Calculated properties

compound & case & functional & remark & change in work function on coating (the step in the vacuum level, with no band bending) [eV] \\
\hline
bare α-Al2O3(1-102) & ordered monolayer of the amine C18H39N (R-NH2 → RNH2*, R = octadecyl), 4.11 molecules per nm², 1 per cell & optB88-vdW on rev-vdW-DF2 geometries & this kind of calculation missed its lab check; such changes were mostly too negative & -2.18 \\